Calculated properties

Crystal & Space group & Case & Method & Remark & Result \\
\hline
α-Ti & P63/mmc & Pd migration by the vacancy mechanism, path: the lowest for long-range travel within one plane, on Ti's site, paired with a vacancy of Ti & DFT-PBEsol & a rival form or path lies close; this method missed its lab check & migration barrier at a hydrostatic volumetric strain of -1.5% 0.778 eV; migration barrier at a hydrostatic volumetric strain of +1.5% 0.752 eV; migration barrier E_m (ε_biaxial = -2%, (001) plane) 0.777 eV; migration barrier E_m (ε_biaxial = +2%, (001) plane) 0.715 eV; activation energy for migration in the most favorable orientation, uniaxially stressed along [100] to -1% strain 0.738 eV; activation energy for migration in the most favorable orientation, uniaxially stressed along [100] to +1% strain 0.769 eV \\
rhombohedral LaAlO3 & R-3c & C migration by the interstitial mechanism, path: the lowest for long-range travel, charge -2 & DFT-r2SCAN & rough, as the host's stress is far from linear; a rival form or path lies close; not checked against measurements & migration barrier at a hydrostatic volumetric strain of -1.5% 2.197 eV; migration barrier at a hydrostatic volumetric strain of +1.5% 2.028 eV; activation energy for migration in the most favorable orientation, uniaxially stressed along [100] to +1% strain 2.062 eV \\
c-boron nitride & - & boron-vacancy-assisted migration of boron-site magnesium, path: the lowest for long-range travel, charge -4 & DFT-r2SCAN & the pair may not be bound; a rival form or path lies close; not checked against measurements & migration barrier at a hydrostatic volumetric strain of -1.5% 3.213 eV; migration barrier at a hydrostatic volumetric strain of +1.5% 3.163 eV; E_m at -2% biaxial (001) in-plane strain, most favourable orientation 2.864 eV; E_m at +2% biaxial (001) in-plane strain, most favourable orientation 2.903 eV; activation energy for migration in the most favorable orientation, uniaxially stressed along [110] to -1% strain 3.099 eV; activation energy for migration in the most favorable orientation, uniaxially stressed along [110] to +1% strain 3.062 eV \\
zinc telluride & - & oxygen interstitial migration, path: the lowest for long-range travel, charge 0 & DFT-r2SCAN & not checked against measurements & migration barrier at a hydrostatic volumetric strain of -1.5% 0.861 eV; migration barrier at a hydrostatic volumetric strain of +1.5% 0.869 eV; E_m at -2% biaxial (001) in-plane strain, most favourable orientation 0.808 eV; activation energy for migration in the most favorable orientation, uniaxially stressed along [110] to -1% strain 0.866 eV; activation energy for migration in the most favorable orientation, uniaxially stressed along [110] to +1% strain 0.881 eV \\
silver & - & silver-vacancy-assisted migration of silver-site molybdenum, path: the lowest for long-range travel & DFT-PBEsol & a rival form or path lies close; this method missed its lab check & migration barrier at a hydrostatic volumetric strain of -1.5% 1.155 eV; migration barrier at a hydrostatic volumetric strain of +1.5% 1.090 eV; E_m at -2% biaxial (111) in-plane strain, most favourable orientation 1.156 eV; E_m at +2% biaxial (111) in-plane strain, most favourable orientation 1.033 eV; activation energy for migration in the most favorable orientation, uniaxially stressed along [100] to -1% strain 1.094 eV; activation energy for migration in the most favorable orientation, uniaxially stressed along [100] to +1% strain 1.055 eV \\
θ-Al2O3 & C2/m & C migration by the vacancy mechanism, path: the lowest for long-range travel along one line, on O's site, paired with a vacancy of O, charge 0 & DFT-r2SCAN & depends on the cell's size; a rival form or path lies close; not checked against measurements & migration barrier at a hydrostatic volumetric strain of -1.5% 3.235 eV; migration barrier at a hydrostatic volumetric strain of +1.5% 3.289 eV; migration barrier E_m (ε_biaxial = -2%, (001) plane) 1.853 eV; migration barrier E_m (ε_biaxial = +2%, (001) plane) 4.555 eV; migration barrier E_m, uniaxially stressed along [100] to -1% strain 2.664 eV; migration barrier E_m, uniaxially stressed along [100] to +1% strain 3.861 eV \\